Ta₂Ni₅(110) [Ibam, no. 72], 11.0 Å slab
functional: DFT-r2SCAN
N(E) within ~0.2 eV of EF: 0.666 states/eV per atom

Nb₂S(100) [P4/nmm, no. 129], 5.0 Å slab
functional: DFT (LDA)
N(E) within ~0.2 eV of EF: 0.809 states/eV per atom